Calculated properties

tetragonal TiNb₂C₂ (P4/mbm, no. 127) was studied in RPA@r²SCAN, where its E_form equals -0.43 eV/atom.
hexagonal Ca₂AgAuAs₂ (P6̄m2, no. 187) was studied in SCAN (remark: doubtful: it includes the strain energy of another functional's geometry), where its E_form equals -0.95 eV/atom.
trigonal BaCa₂ZnSnSiO₈ (P3, no. 143) was studied in r2SCAN meta-GGA, where its E_form equals -2.65 eV/atom.
Within r²SCAN+D3(BJ), hexagonal Mo₃NbSe₈ (P6̄m2, no. 187) is found to have an E_form of -0.80 eV/atom.
Within DFT (PBEsol), Hf4Ni3 (P6/mmm) is found to have an E_form of -0.29 eV/atom.
Within MACE-MPA-0 (machine-learned potential), hexagonal CsLuTe₂ (P6₃/mmc, no. 194) is found to have an E_form of -1.36 eV/atom.
orthorhombic Cu₂AlF₅ (Immm, no. 71) was studied in PET-MAD-S 1.6 (machine-learned potential), where its E_form equals -2.44 eV/atom.
Within DFT-LDA, stannite-type Cu₂MnGeSe₄ (remark: doubtful: it includes the strain energy of another functional's geometry) is found to have an E_form of -0.15 eV/atom.
Within r2SCAN meta-GGA, rhombohedral PbSnHg₂Se₄ (R3m, no. 160) is found to have an E_form of -0.33 eV/atom.
Within DFT-LDA, MgGe2 (I4/mmm) is found to have an E_form of 0.03 eV/atom.
cubic RuAuP (F4̄3m, no. 216) was studied in RPA@r²SCAN, where its E_form equals 0.15 eV/atom.
rhombohedral AgCu₂Sn₄ (R3̄m, no. 166) was studied in r²SCAN+SOC, where its E_form equals 0.07 eV/atom.
monoclinic Hg₃BiI₃ (Pm, no. 6) was studied in WC (remark: doubtful: it includes the strain energy of another functional's geometry), where its E_form equals -0.28 eV/atom.
Within rMS-RPBEl, tetragonal TiTa₂Mo (P4₂/mmc, no. 131) (remark: doubtful: it includes the strain energy of another functional's geometry) is found to have an E_form of -0.04 eV/atom.
ZnCdS4 (P21/c) was studied in SevenNet-l3i5 (machine-learned potential), where its E_form equals -0.33 eV/atom.
Within r2SCAN meta-GGA, monoclinic CoPtSe₄ (C2/m, no. 12) (remark: doubtful: it includes the strain energy of another functional's geometry) is found to have an E_form of -0.37 eV/atom.
Within DFT-LDA, Ni7Sn (P-6m2) is found to have an E_form of -0.05 eV/atom.
Within r2SCAN meta-GGA, tetragonal AgZnTe₂ (I4̄2d, no. 122) is found to have an E_form of -0.23 eV/atom.
monoclinic C₄H₁₀F₄PbS₂ (P2₁/c, no. 14) was studied in r²SCAN+D3(BJ), where its E_form equals -0.67 eV/atom.
Within SCAN, monoclinic C₆Br₃F₃ (C2/c, no. 15) (remark: doubtful: it includes the strain energy of another functional's geometry) is found to have an E_form of -0.45 eV/atom.
trigonal NaLiZnS₂ (P3m1, no. 156) was studied in r²SCAN+rVV10, where its E_form equals -1.30 eV/atom.
rhombohedral Cd₃HgZnS₅ (R3m, no. 160) was studied in mBEEF (remark: doubtful: it includes the strain energy of another functional's geometry), where its E_form equals -0.64 eV/atom.
Within PBEsol+D3(BJ), monoclinic AgNCO (Cm, no. 8) is found to have an E_form of 0.37 eV/atom.
triclinic MnZnF₄ (P1̄, no. 2) was studied in DFT (PBEsol) (remark: not the ground state), where its E_form equals -2.26 eV/atom.
tetragonal CuLi₈ (I4/mmm, no. 139) was studied in DFT (PBEsol), where its E_form equals 0.03 eV/atom.
Within HSE06+D3(BJ), trigonal HfTiS₂Se₂ (P3̄m1, no. 164) (remark: doubtful: it includes the strain energy of another functional's geometry) is found to have an E_form of -1.49 eV/atom.
Within PET-OMat-S (machine-learned potential), rhombohedral Ca₂ReRh₃ (R3̄m, no. 166) is found to have an E_form of -0.28 eV/atom.
Within rev-vdW-DF2, trigonal Nb₂SSe₃ (P3m1, no. 156) is found to have an E_form of -0.95 eV/atom.
Within optB86b-vdW, monoclinic CrTa₄VB₆ (P2/m, no. 10) (remark: doubtful: it includes the strain energy of another functional's geometry) is found to have an E_form of -0.50 eV/atom.
Within HSE06 hybrid DFT, SrRhH6 (R-3m) is found to have an E_form of -0.09 eV/atom.
Within r2SCAN meta-GGA, orthorhombic BeSnPAs (I2₁2₁2₁, no. 24) (remark: doubtful: it includes the strain energy of another functional's geometry) is found to have an E_form of -0.27 eV/atom.
tetragonal Ba₂GaNbO₆ (P4/mmm, no. 123) was studied in r2SCAN meta-GGA, where its E_form equals -2.90 eV/atom.